Calculated properties

- SrPrCuSe3 (space group Pnma): r²SCAN+rVV10 bulk modulus 51 GPa
- Bi4Ta2O11 (space group P-1): HSE theoretical band gap 4.10 eV
- YPb3 (space group Pm-3m), (110) surface plane: r²SCAN work function 3.56 eV
- Ca4Rh5P5 (space group Cmcm): r²SCAN+rVV10 bulk modulus 121 GPa
- TbBS3 (space group Pna21): HSE (remark: 4f levels left out) theoretical least direct gap 3.36 eV
- Ga2AlN3 (space group Cmc21), bands: hse06, direction: fastest, kelvin: 300, field: 300, length: 50: ensemble Monte Carlo (on r²SCAN's valleys corrected by HSE06) maximum drift velocity of electrons 2.93 10⁷ cm/s, field at which electrons reach 90% of their maximum velocity 190 kV/cm, field at the electrons' peak velocity 270 kV/cm, fall of the electrons' velocity between the field of its maximum and twice that field 34 %, drift velocity of electrons at 300 kV/cm 2.87 10⁷ cm/s, mean energy of electrons at 300 kV/cm 0.693 eV
- BaHgS2 (space group Pmc2_1): r²SCAN+rVV10 theoretical band gap 1.44 eV
- ZrMn4Ga4Al4 (space group I4/mmm): r²SCAN volume 15.0 Å³ per atom
- HgSnS3 (space group C2221): r²SCAN volume 27.3 Å³ per atom
- GeSeS (space group P21/c): r²SCANh theoretical band gap 2.88 eV
- Tl2GeS3 (space group P-1): r²SCAN+rVV10 volume 26.4 Å³ per atom
- Mn2CrSbO6 (space group P21/c): HSE theoretical band gap 3.47 eV
- SrLa2Te4 (space group I-42d): r²SCAN+rVV10 volume 33.0 Å³ per atom
- Li2NiMn3O8 (space group R-3m): r²SCAN+U volume 9.8 Å³ per atom
- In2SbAs (space group I-42d): r²SCAN+rVV10, harmonic lowest optical phonon at Γ (negative if imaginary) by r2SCAN 44 cm⁻¹, highest phonon at Γ without the LO shift by r2SCAN 217 cm⁻¹, lowest phonon among the waves that double the cell (negative if imaginary) by r2SCAN 36 cm⁻¹, most imaginary phonon (negative, or 0 if there is none) by r2SCAN 0 cm⁻¹, top of the phonon spectrum by r2SCAN 218 cm⁻¹, mean phonon frequency by r2SCAN 132 cm⁻¹
- TiOS (space group P2_13): r²SCAN magnetic moment 0.00 μB per atom